DFT results

Formula; Symmetry; System; Theory; Remark; Phonon thermal conductivity at 200 K [W/(m K)]; Phonon thermal conductivity at 400 K [W/(m K)]; Phonon thermal conductivity at 600 K [W/(m K)]
AlN; -; Au interstitial, q = +1, defect density 1×10²⁰ cm⁻³, without phonon-carrier scattering, orientational average; r2SCAN + T-matrix and Boltzmann transport; "this method missed its lab check on dopants that give free carriers; the defect's scattering is probably a little low; rough, as an atom is too loosely held to be harmonic"; 100; 74.7; 59.3
AlSb; -; Ge at the Al position, charge state -1, off-site Ge (interstitial–vacancy-like), free-carrier scattering neglected, defect concentration 1×10²⁰ cm⁻³; r2SCAN + T-matrix and Boltzmann transport; "this method missed its lab check on dopants that give free carriers; the defect's scattering is probably a little low"; 24.1; 15.0; 11.2
beta-Ga2O3; C2/m; Pd on Ga's site, octahedral Ga site, charge +1, no free-carrier scattering, 1e20 defects/cm³, averaged over directions; r2SCAN + T-matrix and Boltzmann transport; "this method missed its lab check on dopants that give free carriers; the defect's scattering is probably a little low"; 29.1; 12.9; 8.37
zinc-blende GeSi; F-43m; Co on Si's site, ordered model, neutral, 1 unpaired electron, 1e20 defects/cm³; PBEsol (partly with r2SCAN force constants) + T-matrix and Boltzmann transport; "the same calculation in r2SCAN missed its lab check; leaves out scattering by the defect's spin or reorientation; rough, as its electronic state depends on the k-points; the real, disordered material conducts heat much less well"; 41.2; 25.4; 19.4
Ge; -; substitutional S atom, q = +2, defect density 1×10²⁰ cm⁻³, without phonon-carrier scattering; PBEsol (partly with r2SCAN force constants) + T-matrix and Boltzmann transport; "the same calculation in r2SCAN missed its lab check on dopants that give free carriers; from a small supercell, whose images affect the defect strongly; the host's gap nearly or wholly closes in this functional; the force constants are rough; sensitive to a small gap between the defect's levels"; 58.7; 30.0; 19.7
bixbyite In2O3; -; Zn at the In position, C2 In site, neutral charge state, 1 unpaired electron, 1e20 cm⁻³ defects; HSE06 (partly with r2SCAN force constants) + T-matrix and Boltzmann transport; "the same calculation in r2SCAN missed its lab check; leaves out scattering by the defect's spin or reorientation; the change in the bonds probably reaches beyond the atoms calculated"; 15.8; 7.96; 5.61
β-Si3N4; -; Na interstitial, q = +1, defect density 1×10²⁰ cm⁻³, without phonon-carrier scattering, orientational average; HSE06 (partly with r2SCAN force constants) + T-matrix and Boltzmann transport; "the same calculation in r2SCAN missed its lab check on dopants that give free carriers; the defect's scattering is probably a little low; this method makes the pure crystal's conductivity far too high; rough, as an atom is too loosely held to be harmonic"; 233; 109; 70.0
GaN; -; Na interstitial, q = +1, defect density 1×10²⁰ cm⁻³, without phonon-carrier scattering, orientational average; HSE06 (partly with r2SCAN force constants) + T-matrix and Boltzmann transport; "the same calculation in r2SCAN missed its lab check on dopants that give free carriers; the defect's scattering is probably a little low"; 239; 108; 72.0